r²SCAN+rVV10 predicts that a 2D form of Pb5SnSe6 in Amm2, #38 (1 layer thick) (remark: doubtful) has an effective mass of electrons of 0.13 m_e.

r²SCAN+D4 predicts that K5RbBr6 in Cm, #8 has an effective mass of electrons of 0.39 m_e.

r²SCAN+D3(BJ) gives AsP5 in Cm, #8 an effective mass of electrons of 0.30 m_e.

PBEsol gives Cu3ScAl2SiSe8 in P-4 an effective mass of electrons of 0.24 m_e.

vdW-DF-cx gives BaCa3Pd2O6 in C2, #5 (remark: doubtful) an effective mass of electrons of 0.90 m_e.

LDA gives SrCa3Ge2S8 in C2, #5 an effective mass of electrons of 0.59 m_e.

HSEsol predicts that a 2D form of WMo4Se10 in Cm, #8 (2-layer-thick film) has an effective mass of electrons of 0.44 m_e.

BEEF-vdW gives GaAlAsSb in Pmc21 (remark: doubtful: the gap is so narrow that the bands may be inverted) an effective mass of electrons of 0.05 m_e.

MGGAC predicts that a 2D form of CdAt2 in R-3m, #166 (4-layer-thick film) has an effective mass of electrons of 0.39 m_e.

HSE06 predicts that RbMgBi in P4/nmm, #129 has an effective mass of electrons of 0.09 m_e.

LDA predicts that Rb2CdFCl3 in Immm has an effective mass of electrons of 0.45 m_e.

PBEsol predicts that MgCu2SiTeS3 in Pmn2_1, #31 has an effective mass of electrons of 0.21 m_e.

LDA gives BaSr2CaSb2O in I4mm, #107 an effective mass of electrons of 0.17 m_e.

v2-sregTM predicts that IrRh3P8 in P1, #1 has an effective mass of electrons of 1.61 m_e.

MGGAC gives MgHg4SeTe4 in Imm2 an effective mass of electrons of 0.08 m_e.

r2SCAN predicts that Ga4AlN3P2 in C2, #5 has an effective mass of electrons of 0.17 m_e.

r2SCAN gives LaLu3Al4O12 in Im-3m an effective mass of electrons of 0.49 m_e.

HSE06 gives SrZn2P2 in I4/mmm, #139 an effective mass of electrons of 0.27 m_e.

r²SCAN+rVV10 gives In2Al3As5 in Cm, #8 an effective mass of electrons of 0.09 m_e.

rev-vdW-DF2 predicts that SrGaAlS4 in P4/nbm has an effective mass of electrons of 0.37 m_e.

HSE06 gives LiNbOsSn in F-43m an effective mass of electrons of 0.39 m_e.

HSE06 gives Cu4Ge2SeS5 in P1, #1 an effective mass of electrons of 0.18 m_e.

PBEsol predicts that Sr2Bi2Cu2S4TeSe in Amm2, #38 has an effective mass of electrons of 0.31 m_e.

PBEsol predicts that Na3AgAu2C6 in C2/m, #12 has an effective mass of electrons of 0.28 m_e.

PBEsol predicts that CsNaZnS2 in C2/c has an effective mass of electrons of 0.25 m_e.

LDA gives a 2D form of Hf3ZrS2Se6 in Pm, #6 (1 layer thick) (remark: doubtful) an effective mass of electrons of 0.36 m_e.

AK13 predicts that GaAl3InBP6 in Cm, #8 has an effective mass of electrons of 0.42 m_e.

LDA predicts that Lu2NbVO8 in I-4m2, #119 has an effective mass of electrons of 1.25 m_e.

r2SCAN gives Pb5CdS6 in C2/m (remark: doubtful) an effective mass of electrons of 0.22 m_e.

r²SCAN+D3(BJ) gives a 2D form of HfPt3S8 in C2/m, #12 (2-layer-thick film) an effective mass of electrons of 0.31 m_e.

r2SCAN predicts that AgGa2AsSe2 in I-4m2, #119 has an effective mass of electrons of 0.06 m_e.

r2SCAN predicts that Cs2PtI2Br2 in Pmm2 has an effective mass of electrons of 0.80 m_e.